Calculated properties

orthorhombic BaCoO3(100) (Cmcm, orthorhombic), 11.4 Å film by HSEsol (remark: doubtful: this k-mesh is coarse for a metal) → EA 4.02 eV
tetragonal Ti2C (I4_1/amd, tetragonal), Pb at the Ti position (Pb_Ti), 1 in 16 by r²SCAN → ΔE_sub 3.56 eV
trigonal HgSnSe (P3m1, trigonal) by HSE06 → lattice parameter a 4.257 Å, c lattice constant 5.714 Å, ρ_calc 7.376 g/cm3, mean distance to the closest neighbouring atom 2.944 Å, minimum distance between any two atoms 2.812 Å
triclinic InGa5P3Sb3 (P1, triclinic), neutral Sb monovacancy (V_Sb) (site 3 of 3), 24-atom cell, from the pure elements by TPSS (remark: doubtful: it includes the strain energy of another functional's geometry) → E_f 2.10 eV
M-type YTaO4, K at the Y position (K_Y), 1 in 8 by r2SCAN+D3(BJ)-ATM → net spin magnetic moment per cell 2 μB, max. atomic spin moment m_s 0.599 μB
cubic Ag6SbAsO8 (P23, cubic) by MACE-MPA-0 (machine-learned potential) (remark: doubtful: the cell and its end members may not have kept one structure) → Ag3AsO4–Ag3SbO4 mixing energy (P-43n endmembers as reference) 5.213 meV/atom
monoclinic W2V2S5Te3 (Pm, monoclinic) by r2SCAN+D3(BJ) → avg. distance from W to its 3 NNs 2.383 Å
Cs5AuP2 (R-3m) by HSE06 → bulk modulus B 17 GPa